| Formula | Symmetry | Case | Theory | Result |
|---|---|---|---|---|
| TiSi2 | Cmcm | O atoms randomly occupying interstitial sites, 12.1 per 100 lattice sites, begun on the site that a later DFT search found | PBEsol | closest O···O contact 2.43 Å; minimum interatomic distance r_min for O-Ti pairs 1.99 Å; minimum interatomic distance r_min for O-Si pairs 1.67 Å; closest Ti···Ti contact 3.03 Å; minimum interatomic distance r_min for Ti-Si pairs 2.42 Å; closest Si···Si contact 2.29 Å |
| Ni3Al | Pm-3m | O atoms randomly occupying interstitial sites, 12.0 for every 100 sites of the host lattice, starting from ferromagnetic order | PBEsol | closest O···O contact 2.47 Å; minimum interatomic distance r_min for O-Al pairs 1.84 Å; minimum interatomic distance r_min for O-Ni pairs 1.84 Å; closest Al···Al contact 3.17 Å; minimum interatomic distance r_min for Al-Ni pairs 2.24 Å; closest Ni···Ni contact 2.32 Å |